DFT results

Within r²SCAN, CaMg2Cu2 (P-1) is found to have a density of states within about 0.4 eV of the Fermi level of 0.454 states/eV per atom, a shear modulus (Hill average) of 22.69 GPa, a Young's modulus (Hill average) of 58.51 GPa, a Poisson's ratio (Hill average) of 0.289, a longitudinal speed of sound in a polycrystal of 4.766 km/s and a transverse speed of sound in a polycrystal of 2.595 km/s.
Within r²SCAN-L, Sn_{Ta} (16-fold site) in Ta3Nb3Co7 (R3m) (sublattice concentration 1/12) is found to have a density of states within about 0.4 eV of the Fermi level of 1.171 states/eV per atom.
Neutral V_{Ba} in BaAu2Ga2 (P4/nmm) (cell size N_atoms = 40) was studied in OFR2, where its density of states within about 0.4 eV of the Fermi level equals 0.529 states/eV per atom.
Within EV93, Sr2TiTaO6 (Fm-3m) is found to have a density of states within about 0.4 eV of the Fermi level of 0.220 states/eV per atom.
AuBi2As (R3m) was studied in vdW-DF-C09, where its density of states within about 0.4 eV of the Fermi level equals 0.427 states/eV per atom.
IrRhAl6 (C2/m) was studied in GGA-PBEsol, where its density of states within about 0.4 eV of the Fermi level equals 0.226 states/eV per atom and its energy of mixing from IrAl3 and RhAl3 in the P63/mmc structure equals 2.429 meV/atom.
Within HISS, CoPt3 (I4/mmm) is found to have a density of states within about 0.4 eV of the Fermi level of 0.509 states/eV per atom, a spin polarisation near the Fermi level of -44.96 % and a largest spin moment on one atom of 2.481 μB. Experimentally, CoPt3 (L1_2 ordered, Pm-3m) has an ordered moment of 1.64 μB (for Co, bulk, chemically ordered, polarized neutron scattering).
A neutral O vacancy in Zr3TiO (Pm-3m) (35-atom cell) was studied in HSEsol, where its density of states within about 0.4 eV of the Fermi level equals 0.688 states/eV per atom.